DFT results

Compound; Symmetry; System; Theory; Remark; Result; observed
trigonal MgCd2O3; #164; -; PET-OMAD-S (machine-learned potential); without LO-TO splitting; highest optical phonon frequency at Γ 490 cm^-1; -
NaCl-type MgSe; -; under biaxial strain of +3% in the (110) plane; r2SCAN; -; theoretical direct gap Eg,dir 2.912 eV; unstrained MgSe (zinc blende, F-43m): band gap 4.05 eV (300 K)
tetragonal MnZnGa; #129; -; HSE06; -; net spin moment 1.34 μB per atom; -
hexagonal TaNbTe2; #189; -; HSE06; -; theoretical energy gap 0.00 eV; -
tetragonal BaCu2O2; #141; under +4.5% shear between [100] and [001]; sX-LDA; -; theoretical direct gap Eg,dir 2.962 eV; -
hexagonal YAuSn; #186; -; r2SCAN; without LO-TO splitting; highest optical phonon frequency at Γ 182 cm^-1; -
tetragonal Sr2TiSnO6; #87; -; HSE06; -; E_form -2.77 eV atom⁻¹; -
rhombohedral Hf2V3Pt; #166; +0.75% axial strain in the [0001] direction; HSE06; -; atomic volume 16.2 Å3/atom; -